clean bixbyite In2O3(111) surface, surface In atom (bonded to 5 O, and to Cl of the adsorbate; 0.8 Å below the adsorbate-free surface's top heavy atom; one of 2 alike) beside reacted SiHCl3 (split into Cl2HSi (on O) and Cl (on In)), at a coverage of 0.56/nm² by HSE06 ΔSCF on r2SCAN+rVV10 geometries (remark: its lab check passed, but had no case like this; its calibration, in a metal, may not carry over; other products may be lower) -> EB(In 3d5/2) (adsorbate-free surface E_vac = 0, calibrated to one experimental line) 449.34 eV